Compound & Symmetry & Case & Functional & Remark & Result \\
\hline
(11-20) GaZr4PN2 surface & P-6m2, no. 187 & 6.6-Å-thick slab & LDA & doubtful: it includes the strain energy of another functional's geometry & specific surface energy 2.11 J/m^2 \\
Sn2TaSSe5 & Cm, no. 8 & 2D form, 2-layer stack & r2SCAN+D3(BJ) & doubtful & work function φ 5.35 eV \\
PbCd5S6 & Pm & P substituting for S (site 1 of 6), 1 in 12 & MS-PBEl & - & cell spin magnetic moment 0.991 μB; largest atomic spin magnetic moment 0.110 μB \\
VRhNiZn & P4mm & (110) surface, 5.7 Å film & HSE & - & electronic density of states near the Fermi level (within about 0.2 eV) 0.508 states/eV per atom \\
Rb2PdI6 & Fm-3m & Cs substituting for Rb, 1 in 8 & r²SCAN & - & length of lattice vector a 11.36 Å; average nearest-neighbor distance at the 12-coordinate dopant site 4.054 Å; per-atom volume change ΔV/V0 0.611 % \\
CdZn4O5 & I-4 & (100) surface, 3.7 Å film & HSE & - & electron affinity 4.39 eV \\
ordered Cs0.5Rb0.5CdSb & P4mm, no. 99 & Si(Sb) center (site 1 of 2), 1/8 substitution & r²SCAN & - & substitution energy E_sub 1.94 eV \\
Sr2ZrTiO6 & I4/m & (100) surface, 11.2 Å film & HSE & - & electron affinity 2.59 eV \\
intermetallic Pd2AuBi & - & (110) surface slab, ca. 9 Å thick, outermost gold exchanged for copper & HSE12s & doubtful & electronic density of states near the Fermi level (within about 0.2 eV) 0.388 states/eV per atom \\
zirconium chromium germanide (ZrCrGe) & P31m, no. 157 & v(Zr)[0] center, 27-atom supercell & HSE & - & electronic density of states near the Fermi level (within about 0.4 eV) 0.438 states/eV per atom; spin polarization near EF -28.46 %; cell spin magnetic moment 24.33 μB; largest atomic spin magnetic moment 3.395 μB \\
(11-20) Al2InPSb2 surface & P3m1, no. 156 & 6.4-Å-thick slab & HISS & - & calculated smallest direct gap 0.988 eV \\
ordered Hg0.2Zn0.4Cd0.4S0.2Te0.8 & C2, no. 5 & - & r2SCANh & - & calculated band gap 1.51 eV \\
(11-20) intermetallic Pt3Ag surface & R-3m, no. 166 & 6.9-Å-thick slab & GGA-PBEsol & - & work function φ 4.84 eV \\
magnesium zinc sulfide (MgZn2S3) & P6_3mc, no. 186 & Mg(i)[0] center, supercell size: 36 atoms, reference: pure elements & HSE & doubtful: it includes the strain energy of another functional's geometry & E_f 2.46 eV \\
intermetallic Ti3MoZn2 & Cmmm, no. 65 & - & HSE & - & calculated band gap 0.00 eV \\
KInGe2O6 & C2/c & - & r2SCAN+D3(BJ)-ATM & - & mean atomic volume 13.3 A^3/atom \\
tantalum aluminum nitride (TaAlN2) & P3m1, no. 156 & - & HSEsol & - & calculated band gap 0.00 eV \\
magnesium beryllium nitride (MgBe2N2) & P-3m1, no. 164 & (10-11) face, 9.1-Å-thick slab & HSE & - & VBM depth below vacuum 4.68 eV \\
BiTeO4 & P1, no. 1 & Pb(Bi) center (site 3 of 3), 1/8 substitution & LDA & doubtful: it includes the strain energy of another functional's geometry & substitution energy E_sub 1.35 eV \\
Bi2Ti2Sr2OF2 & Fmmm, no. 69 & Sb(Bi) center, 1/8 substitution & GGA-PBEsol & doubtful: it relaxed to a cell whose proportions differ from the given one's by over 8% & electronic density of states near the Fermi level (within about 0.4 eV) 0.341 states/eV per atom \\
(10-10) intermetallic RhPt2Ga2 surface & P-3m1, no. 164 & 10.7-Å-thick slab & GGA-PBEsol & - & calculated band gap 0.00 eV \\
ordered Cd0.75Zn0.25S & R3m, no. 160 & Zn(i)[0] center, supercell size: 32 atoms, reference: pure elements & r²SCAN & - & E_f 2.81 eV \\
intermetallic AuAg4 & - & (110) surface slab, parent-cubic {210} orientation, with a thickness of about 9 Å & HSE & - & calculated band gap 0.00 eV \\
ordered CaZn2In1.5Ga0.5 & P-4m2, no. 115 & Ca(In)[0] center (5-fold site), supercell size: 30 atoms, reference: pure elements & GGA-PBEsol & doubtful: a reported test of magnetic order or of stability may not show what is said of it & E_f 0.43 eV \\
yttrium scandium indium nitride (Y3Sc2In3N8) & Cm, no. 8 & Y(In)[0] center (site 3 of 3), 32-atom supercell & GGA-PBEsol & - & calculated largest Eg near the Fermi energy 0.939 eV; calculated energy separation between the highest filled and lowest empty states 0.939 eV \\
CsRbHgTe & F-43m & Sb substituting for Te, 1 in 8 & HSE & doubtful: it includes the strain energy of another functional's geometry & substitution energy E_sub 2.39 eV \\
intermetallic W4Mo3 & C2/m, no. 12 & - & EAM (force field) & - & mean atomic volume 15.9 A^3/atom \\
intermetallic Ti8Co6PdPt & P2/m, no. 10 & - & HSE & - & calculated band gap 0.00 eV \\
SrY3Zn4 & P4/mmm & neutral Y vacancy (site 2 of 3), 32-atom cell & r2SCAN+SOC & - & electronic density of states near the Fermi level (within about 0.4 eV) 0.703 states/eV per atom \\
Ca2Au2PSb & P3m1 & (11-20) surface, 4.4 Å film & HSE & - & calculated smallest direct gap 1.145 eV \\
(0 1 0) Cs2NH5 surface & Cm, no. 8 & 6.6-Å-thick slab & BLYP+D3(BJ) & doubtful & calculated smallest direct gap 3.249 eV \\
indium gallium aluminum arsenide (In4GaAlAs6) & C222, no. 21 & Sn(In) center (site 1 of 2), 1/8 substitution & MS-PBEl & - & calculated energy separation between the highest filled and lowest empty states 0.000 eV \\